Computed values

formula; space group; system; method; magnetic moment [μB/atom]
rhombohedral MnPdS2; R-3m, rhombohedral; (10-10) facet, 5.4 Å thick film; HISS; 0.8
hexagonal MnFeAs; P-62m, hexagonal; (10-10) facet, 10.7 Å thick film; HISS; 2.2
monoclinic Y4Co4Ga; C2/m, monoclinic; (010) facet, 6.0 Å thick film; GGA-PBEsol; 0.2
tetragonal Pu2Rh2In; P4/mbm, tetragonal; -; HSE; 2.0